First-principles data

compound & space group & system & functional & formation energy from the elements [eV atom⁻¹] \\
\hline
CaTm2Ge4O12 & P4/nbm & - & HSE06 & -2.47 \\
Lu7ZrW8O32 (lutetium zirconium tungsten oxide) & P1 & - & r2SCAN+U & -2.93 \\
Ti6Al2C (titanium aluminum carbide) & P-3m1 & - & r2SCAN & -0.47 \\
MgZr(PO4)2·4H2O & P-1 & - & r2SCAN+rVV10 & -2.05 \\
K2Hg6Sn intermetallic & P-3m1 & - & r2SCAN & -0.23 \\
ordered PbZr0.125Ti0.875O3 & Pm-3m & - & HSE06 & -2.35 \\
NiSb2O4 & P42/mbc & - & r2SCAN+U+rVV10 & -1.43 \\
La5Pt2O12 & C2/m & - & r2SCAN+rVV10 & -2.76 \\
Ce4OsIr intermetallic & C2/c & - & r2SCAN+rVV10 & -0.35 \\
Rb2AuSb & Cmcm & - & r2SCAN+rVV10 & -0.58 \\
BaGa2As2 (barium gallium arsenide) & P21/c & - & r2SCAN+rVV10 & -0.81 \\
Be35MnSe36 & Cm & - & r2SCAN & -0.85 \\
Pb15CrS48 (lead chromium sulfide) & Cm & - & r2SCAN+rVV10 & -0.26 \\
Ag8Cd15PdAl8O32 & I-4 & no spin & r2SCAN & -1.58 \\
CaRu2B2 (calcium ruthenium boride) & I4/mmm & - & r2SCAN & -0.42 \\
BaCu2Al3 intermetallic & P6/mmm & - & r2SCAN+rVV10 & -0.24 \\